Computed values

crystal & functional & remark & log₁₀ of the forward rate constant k$_{f}$ (s⁻¹) at 200 °C & log₁₀ of the forward rate constant k$_{f}$ (s⁻¹) at 300 °C & log₁₀ of the forward rate constant k$_{f}$ (s⁻¹) at 400 °C & common logarithm of the rate constant of the back reaction in s⁻¹ per site, at 300 °C and unit coverages \\
\hline
decomposition of adsorbed CH$_{3}$C(C)CHCC to adsorbed CH$_{3}$C(C)CHC and adsorbed atomic carbon on the Ru(0001) surface & harmonic transition-state theory on optB88-vdW//rev-vdW-DF2 & the same calculation in rev-vdW-DF2 missed its lab check on barriers & 1.7 & 3.7 & 5.1 & -1.1 \\
decomposition of adsorbed CH$_{3}$C to adsorbed CH$_{3}$ and adsorbed atomic carbon on the Mo(110) surface & harmonic transition-state theory on optB88-vdW//rev-vdW-DF2 & the same calculation in rev-vdW-DF2 missed its lab check on barriers & -2.9 & -0.2 & 1.7 & 0.0 \\